Computed values

According to r²SCAN, ordered Sc2Mo0.5W0.5N4 [F222, No. 22] has a hole effective mass m_h* harmonically averaged over directions of 0.932 m_e and a ΔH_mix relative to Sc2WN4 (Fddd) and Sc2MoN4 (Fddd) of 0.096 meV per atom.
At the PET-OMat-S (machine-learned potential) level, Fe2PdPtNi4B4 [Amm2] shows a maximum zone-centre vibrational frequency of the computational cell of 526.7 cm-1 and a ΔH_mix relative to FePdNi2B2 (Fmm2) and FePtNi2B2 (Fmm2) of -0.993 meV per atom.
At the PBEsol on HSE06 bands with spin–orbit coupling level, ordered Sc0.25Ga0.5Al0.25N [Cmmm, No. 65] (+1% biaxial strain in the (010) plane) shows an isotropically averaged electron mobility μ_e at 300 K of 713.8 cm² V⁻¹ s⁻¹, a μ_n (∥ strain plane, avg., 300 K) of 659.5 cm² V⁻¹ s⁻¹ and a mobility of electrons along the normal to the strained plane at T = 300 K of 822.4 cm² V⁻¹ s⁻¹.
According to EAM (force field), NiCuAl [Imma, No. 74] (remark: doubtful: it relaxed to a cell whose proportions differ from the given one's by over 8%; without LO-TO splitting) has a top zone-centre optical mode of 481 cm-1.
According to optB88-vdW, ZrTiPd [Cmcm, No. 63] has a formation energy per atom of -0.46 eV atom⁻¹.
According to r2SCAN+SOC, Cu2GeTe3 [Imm2, No. 44] (-1% biaxial strain in the (010) plane) has a DOS near E_F (about ±0.2 eV) of 0.135 states/eV per atom, an energy relative to the unstrained structure of 1.771 meV per atom and an average of the two in-plane principal stresses (tension taken as positive) of -1.074 GPa.
According to HSE, SrSnSSe [Pmm2, No. 25] has a cell length a of 4.246 Å, a lattice parameter b of 6.010 Å, a lattice parameter c of 4.459 Å, a ρ_calc of 4.632 g cm⁻³ and a mean NN distance of 2.867 Å.
At the DFT-LDA level, InAl2P3 [I-4m2, No. 119] (at 8 GPa) shows a computed lowest direct bandgap of 1.538 eV.
According to HSE, HgAt [F-43m, No. 216] has a volume per atom of 49.8 A^3/atom.
According to DD-RSH-CAM, h-BN [P6_3/mmc, No. 194] (at 4 GPa) has a computed band gap E_g of 6.43 eV. Experimentally, BN (hexagonal, P63/mmc) at ambient pressure has a band gap of 6.4 eV (approximate).
At the r2SCAN+SOC level, Ti2N [Pmmn, No. 59] (on the lattice of Mo2N) shows a computed band gap E_g of 0.00 eV.
At the GGA-PBEsol level, Sr3ZnGa3Si2 [P-62m, No. 189] shows a K_0 of 49 GPa.